Calculated properties

crystal & space group & case & method & result \\
\hline
Hf4CuZnN2 & P-6m2 & - & GGA-PBEsol & DOS within ~0.2 eV of E_F 0.604 states/eV per atom \\
rhombohedral ordered AlAs0.4P0.6 & #160 & (0001) biaxial strain, ε = -0.75% & r²SCAN & strain energy 1.450 meV/atom; half-trace of the in-plane stress tensor (compression negative) -1.458 GPa \\
tetragonal HfCuGa2 & #123 & - & r2SCAN-L & DOS within ~0.2 eV of E_F 0.315 states/eV per atom; average band velocity magnitude at E_F 6.855 10⁵ m/s \\
hexagonal MoVC2 & #194 & - & DFT-LDA & DOS within ~0.2 eV of E_F 0.718 states/eV per atom \\